Calculated properties

Within r2SCAN+rVV10, the reaction Ti-O + H2O → Ti-OH + H-O of one molecule with one Ti-O bond in SrTiO$_{3}$ glass (at one 1.83 Å bond picked as typical, with the attacked Ti bonded to 5 O, and the leaving O to 2 Ti and 2 Sr at angles of 90°, 94° and 129° to the bond, before the molecule comes) (remark: a learned potential made the glass) is found to have a Bader charge of the attacked Ti of 2.18 e and a Bader charge of the leaving O of -1.27 e.

Within r2SCAN+rVV10, the reaction Ti-O + NH3 → Ti-NH2 + H-O of one molecule with one Ti-O bond in TiO$_{2}$ glass (at one 1.92 Å bond picked for a low transition state, with the attacked Ti bonded to 5 O, and the leaving O to 3 Ti at angles of 105° and 114° to the bond, in the product) (remark: a learned potential made the glass; other bonds change too; the attacked bond doesn't fully break) is found to have a Bader charge of the attacked Ti of 2.32 e, a Bader charge of the leaving O of -1.31 e, a Bader charge of the molecule's N of -1.33 e and a Bader charge of the transferred H of 0.66 e.

Within r2SCAN+rVV10, the reaction Ti-O + H2O → Ti-OH + H-O of one molecule with one Ti-O bond in TiSi$_{2}$O$_{6}$ glass (at one 2.18 Å bond picked for a low transition state and for a low product, with the attacked Ti bonded to 6 O, and the leaving O to 3 Ti at angles of 92° and 98° to the bond, in the product) (remark: a learned potential made the glass; other bonds change too) is found to have a Bader charge of the attacked Ti of 2.32 e, a Bader charge of the leaving O of -1.25 e, a Bader charge of the molecule's O of -1.24 e and a Bader charge of the transferred H of 0.65 e.